Simulation summary

crystal, space group, theory, formation energy [eV per atom], observed
MgAl2ZrO6, P-3m1, DFT-PBEsol, -2.97, -
CeFeGe2, Cmcm, DFT-PBEsol, -0.55, -
hexagonal Mg2Ni, P6222, DFT-r2SCAN, -0.14, formation enthalpy -51.9 kJ/mol
MgZnLa2Sn2, Immm, SOGGA, -0.60, -